Formula; Space group; System; Functional; Remark; Substitution energy [eV]
fluorite-type nickel disilicide; -; Ni-site Co, 1 in every 8 substituted; r²SCAN; -; -0.66
WMoTe2SSe; No. 1; Mo-site Ta (site 2 of 2), 1 in every 4 substituted; SevenNet-0+D3(BJ) (machine-learned potential); -; -0.59
Al2PAs; No. 160; As-site Sn, in-plane biaxial strain of +1.2%, (0001) orientation (pseudocubic {111}), 1-in-7 substitution; LDA; doubtful: it includes the strain energy of another functional's geometry; 2.52
ThCr2Si2-type BaRh2As2; -; As-site Si, 1 in every 10 substituted; MACE-MPA-0 (machine-learned potential); -; -0.13
Th2SiGeO8; No. 119; Ge-site Al, 1 in every 4 substituted; PET-OMat-S (machine-learned potential); -; -2.18
In7As4Sb3; No. 1; In-site Ga (site 2 of 4), 1 in every 14 substituted; PET-MAD-S 1.6 (machine-learned potential); -; 0.04
Au2In2SnSb; No. 25; In-site Pb (site 1 of 4), 1 in every 8 substituted; LAK; doubtful: it includes the strain energy of another functional's geometry; 0.26
WO3; P4/nmm; Ta substituting for W, 1 in 8; PET-OMAD-S (machine-learned potential); -; -0.93
NbMoSSe3; No. 156; S-site Cl (next to 3 Nb), 1 in every 6 substituted; PBE+D3(BJ); -; -0.57
MgBeZn4Se6; No. 156; Zn-site Ag (site 1 of 4), 1 in every 12 substituted; PET-OMat-S (machine-learned potential); -; 1.67
Sn2S3Se; No. 44; S-site Cl (site 2 of 3), 1 in every 12 substituted; GGA-PBEsol; -; -0.56
Al2O3; R3m; Cd substituting for Al (5-fold site), 1 in 14; r²SCAN; doubtful; 8.84